crystal & symmetry & system & method & remark & work function [eV] \\
\hline
NbCoGe$_2$ & No. 129 & (100) surface, 12.9 Å thin film & GGA-PBEsol & - & 4.49 \\
In$_2$AuPd & - & (110) surface slab, ~12 Å thick & mBEEF & - & 4.59 \\
Al$_3$Ga$_2$ & No. 166 & (10$\bar{1}$1) surface, 10.0 Å thin film & r²SCAN+SOC & - & 4.28 \\
Sr2Cu & I4/mcm & (101) surface, 12.9 Å film & mBEEF & - & 2.56 \\
In$_2$Zn$_4$Zr$_3$ & No. 12 & (110) surface, 7.9 Å thin film & GGA-PBEsol & - & 4.23 \\
Ir$_3$Zr$_2$Mg & No. 123 & (101) surface, 12.4 Å thin film & HSE & - & 3.54 \\
Ga$_2$Mg$_5$ & No. 15 & (001) surface, 11.3 Å thin film & HSE & - & 3.85 \\
AuAg6Zn2 & - & (110) film, about 11 Å thick (on the ordered crystal's own axes), with Cu for the outermost Ag & r²SCAN & doubtful: the cells may differ in a second way, such as a distortion that only some of them made, so their differences needn't come from the stated change & 4.51 \\
InCaF$_6$ & No. 225 & (001) surface, 4.3 Å thin film & HSE & - & 10.37 \\
Sn$_2$IrLa$_6$ & No. 189 & (10$\bar{1}$0) surface, 14.7 Å thin film & r²SCAN & - & 2.50 \\
WTi$_5$Ge$_2$Si$_2$ & No. 65 & (100) surface, 7.1 Å thin film & r²SCAN & - & 3.88 \\
SnPbSe$_2$ & No. 166 & (11$\bar{2}$0) surface, 10.6 Å thin film & mBEEF & - & 4.30 \\